Computed values

| Compound | System | Theory | Remark | Result |
|---|---|---|---|---|
| clean copper (111) surface | reaction Hf(NEtMe)4 → Hf(NEtMe)3* + NEtMe* (Hf(NEtMe)4 = tetrakis(ethylmethylamido)hafnium), in-plane cell area 1.48 nm² | rev-vdW-DF2//r2SCAN+rVV10 | r2SCAN+rVV10 missed its lab check on barriers | surface reaction barrier starting from the adsorbed state 0.46 eV; transition-state level, with the zero of energy at the separated reactants -0.86 eV |
| β phase of the clean GaAs(001)-c(4×4) surface | reaction Zn(C2H5)2(g) → ZnC2H5* + C2H5* (dissociative adsorption) at the two atoms of one dimer (bare As and bare As), central dimer of the block, 1.28 nm² surface cell | rev-vdW-DF2//r2SCAN+rVV10 | r2SCAN+rVV10 missed its lab check on barriers; other bonds change too; the saddle covers only part of the step | barrier height referenced to the adsorbed state 1.36 eV; ΔE‡ measured from the infinitely separated reactants 0.85 eV |
| Si0.5Ge0.5(100)-p(2×2) (bare surface, buckled dimers) | reaction GeH4 → GeH3* + H*, in-plane cell area 1.22 nm² | HSE06-D3(BJ)//r2SCAN+rVV10 | r2SCAN+rVV10 missed its lab check on barriers; a lower path may exist; one random arrangement of the alloy | surface reaction barrier starting from the adsorbed state 0.54 eV; transition-state level, with the zero of energy at the separated reactants -0.07 eV |
| H/Ge(100)-(2×1) at one H per dimer atom | reaction Ge-H* + SiH3Me → Ge-SiH2Me* + H2 (SiH3Me = methylsilane), in-plane cell area 1.28 nm² | HSE06-D3(BJ)//r2SCAN+rVV10 | r2SCAN+rVV10 missed its lab check on barriers; other bonds change too | surface reaction barrier starting from the adsorbed state 1.72 eV; transition-state level, with the zero of energy at the separated reactants 1.34 eV |
| non-crystalline SiO2 with 4.1 surface OH groups per square nanometer | reaction O-H* + ZrCp(NMe2)3 → O-Zr(NMe2)3* + CpH (ZrCp(NMe2)3 = (cyclopentadienyl)tris(dimethylamido)zirconium), in-plane cell area 1.45 nm² | HSE06-D3(BJ)//r2SCAN+rVV10 | r2SCAN+rVV10 missed its lab check on barriers; a lower path may exist; one patch of a glass that a learned potential made; the saddle may be that of another motion; the slab has a lower form | surface reaction barrier starting from the adsorbed state 1.43 eV; transition-state level, with the zero of energy at the separated reactants 0.04 eV |
| Si(111), with one H on each top Si atom | etch step (*Si)SiH(OH)2 → *SiH + Si(OH)2(g) (Si(OH)2 leaving), 1.15 nm² cell | RPBE//r2SCAN+rVV10 | r2SCAN+rVV10 missed its lab check on barriers | Ea 2.02 eV; transition-state energy relative to the adsorbed products 0.87 eV |
| clean (110) face of AlAs | reaction N (adatom) + As (top layer) → N (top layer) + As (adatom) (an adatom's exchange into the top layer), in-plane supercell area 1.36 nm² | HSE06-D3(BJ)//r2SCAN+rVV10 | not checked against measurements; a lower path may exist | Ea 0.26 eV; backward reaction barrier 1.33 eV |
| vitreous SrTiO3 | reaction Sr-O + H2O → Sr-OH + H-O of one molecule with one Sr-O bond, one representative site: d(Sr–O) = 2.65 Å, attacked Sr neighbors 7 O, leaving O neighbors 1 Ti + 3 Sr, ∠Sr–O–X = 101°, 116°, 125° from this bond | PBE0-D3(BJ) on r2SCAN+rVV10 geometries | barely checked against measurements; a learned potential made the glass; other bonds change too; probably about 0.2 eV too low, to judge by coupled cluster on molecules; the search is unsure in glasses with a metal; next to no barrier is left with zero-point energy; a higher saddle may lie on the way | activation energy relative to the molecule's lowest-energy state next to the bond 0.03 eV |
| pristine (101) facet of anatase TiO2 | etch step SF6(g) → F (on 1 Ti) + SF5 (on 1 O) (SF6 breaking its S-F bond), 1.16 nm² slab cell | r2SCAN+rVV10 | not checked against measurements | E(TS) − E(adsorbed state) 2.41 eV; relative energy of the transition state, with the separated reactants as zero 2.05 eV; backward reaction barrier 3.36 eV; effective barrier, defined as the largest rise from any state to a later state 2.41 eV |
| clean TiN(100) | reaction [C2H5O]* + MoOCl4 → Cl* + [C2H5O]MoOCl3 at a full inhibitor layer of ethanol (bound by EtOH → C2H5O* + ½ H2; 6.7 per nm²), in-plane cell area 1.78 nm² | rev-vdW-DF2//r2SCAN+rVV10 | not checked against measurements; from a constrained structure, not a true saddle; the adsorbed precursor is ionized, so this holds only at about one per cell | surface reaction barrier starting from the adsorbed state 2.28 eV |
| Ru(0001) with 1.0×10¹⁴ cm⁻² F adsorbed on the terrace | etch step *RuF3 + *F → RuF4(g) (the Ru is an adatom, and takes F from the terrace), 1.01 nm² slab cell | r2SCAN+rVV10 | not checked against measurements; a higher saddle may lie on the way; a structure isn't fully relaxed | Ea 0.63 eV; transition-state energy relative to the adsorbed products 0.13 eV |
| amorphous Si3N4 with 4.3 NH2 and 4.3 NH per nm² | reaction NH2* + CF3COOH → O2CCF3* + NH3, 1.16 nm² cell | HSE06-D3(BJ)//r2SCAN+rVV10 | r2SCAN+rVV10 missed its lab check on barriers; its edge-sharing tetrahedra may be unusually reactive; one patch of a glass that a learned potential made; the slab has a lower form | surface reaction barrier starting from the adsorbed state 0.64 eV; transition-state level, with the zero of energy at the separated reactants -0.28 eV; largest barrier from a minimum on the path itself 0.86 eV |
| GaN(0001), with OH on three in four of the top Ga atoms and H2O on the rest | reaction O-H* + HfCl4 → O-HfCl3* + HCl (first ligand exchange), in-plane supercell area 1.05 nm² | ωB97M-V//r2SCAN+rVV10 | r2SCAN+rVV10 missed its lab check on barriers; other bonds change too; the polar slab has an unscreened field | barrier height referenced to the adsorbed state 1.38 eV; ΔE‡ measured from the infinitely separated reactants -1.01 eV; energy barrier of the reverse surface reaction, from adsorbed products 0.89 eV |
| non-crystalline Al2O3 with 7.2 surface OH groups per square nanometer | reaction O-H* + MoOF4 → O-MoOF3* + HF at a full inhibitor layer of aniline (bound by aniline + OH* → C6H6N* + H2O; 4.5 per nm²), less one molecule per cell,, in-plane cell area 1.11 nm² | HSE06-D3(BJ)//r2SCAN+rVV10 | not checked against measurements; a higher saddle may lie on the way; its electronic state is in doubt; one patch of a glass that a learned potential made; the slab has a lower form | surface reaction barrier starting from the adsorbed state 1.63 eV |
| amorphous TiSi2O6 | reaction Ti-O + H2O → Ti-OH + H-O of one molecule with one Ti-O bond, at the bond with the lowest transition state found | rev-vdW-DF2 on r2SCAN+rVV10 geometries | barely checked against measurements; a learned potential made the glass; probably about 0.2 eV too low, to judge by coupled cluster on molecules; the search is unsure in glasses with a metal | activation energy relative to the molecule's lowest-energy state next to the bond 0.52 eV |
| non-crystalline HfO2 with 6.7 surface OH groups per square nanometer | reaction O-H* + HfCpCl3 → O-Hf(C5H5)Cl2* + HCl (HfCpCl3 = trichloro(cyclopentadienyl)hafnium), in-plane cell area 1.19 nm² | HSE06-D3(BJ)//r2SCAN+rVV10 | r2SCAN+rVV10 missed its lab check on barriers; from a constrained structure, not a true saddle; one patch of a glass that a learned potential made | surface reaction barrier starting from the adsorbed state 1.14 eV; transition-state level, with the zero of energy at the separated reactants -1.41 eV |
| monoclinic ZrO2(-111), hydroxylated (4.5 bridging OH per nm²) | reaction O-H* + MoO2Cl2 → O-MoOCl2(OH)*, in-plane cell area 1.33 nm² | optB88-vdW//r2SCAN+rVV10 | r2SCAN+rVV10 missed its lab check on barriers; includes a rearrangement of the surface | surface reaction barrier starting from the adsorbed state 1.17 eV |
| bare Mo(110) | reaction C2H5S* → C2H5* + S* at a full inhibitor layer of ethanethiol (bound by EtSH → C2H5S* + ½ H2; 5.9 per nm²), 1.54 nm² cell | rev-vdW-DF2//r2SCAN+rVV10 | r2SCAN+rVV10 missed its lab check on layers' densities and losses | Ea 0.60 eV |
| otherwise H-covered 4H-SiC(000-1) | reaction H(g) + Cl* → HCl(g) (abstraction by a radical) at a surface C atom, a neighbouring C bears H, 0.98 nm² cell | HSE06-D3(BJ)//r2SCAN+rVV10 | r2SCAN+rVV10 missed its lab check on barriers | barrier height referenced to the adsorbed state 0.12 eV; ΔE‡ measured from the infinitely separated reactants 0.11 eV; energy barrier of the reverse surface reaction, from adsorbed products 1.10 eV; overall reaction barrier, maximum energy rise from any state to a subsequent state, including product desorption 0.21 eV |
| Cu2O(100) slab with 5.6 bridge-bonded OH per nm² (native Cu oxide model) | reaction Mo(cht)(CO)3 → Mo(cht)(CO)2* + CO (Mo(cht)(CO)3 = tricarbonyl(cycloheptatriene)molybdenum), in-plane cell area 1.43 nm² | rev-vdW-DF2//r2SCAN+rVV10 | r2SCAN+rVV10 missed its lab check on barriers | surface reaction barrier starting from the adsorbed state 1.51 eV; transition-state level, with the zero of energy at the separated reactants 0.74 eV |
| bare W(110) | reaction C4H12NSi* + H2 → C4H13NSi + H* at a full inhibitor layer of bis(dimethylamino)dimethylsilane (bound by SiMe2(NMe2)2 → SiC4H12N* + C2H6N*; 1.3 per nm²), 1.48 nm² cell | RPBE//r2SCAN+rVV10 | r2SCAN+rVV10 missed its lab check on layers' densities and losses; the products lie above the transition state; the saddle covers only an earlier part of the step; the saddle may be that of another motion | surface reaction barrier starting from the adsorbed state 0.43 eV; transition-state level, with the zero of energy at the separated reactants 0.45 eV |